DFT results

Compound, Symmetry, Case, Method, Bond length N-Al (at the defect) [Å], Mean distance from Al to 3 O neighbours (for the defect's Al) [Å]
hexagonal lanthanum sesquioxide, P3̄m1, "substitutional aluminum impurity at the lanthanum site neighboring a substitutional nitrogen impurity at the oxygen site, -1 charge state, O site with coordination number 4, point group C1, pseudo-Cs", RPBE at r2SCAN's lattice, 1.869, 1.841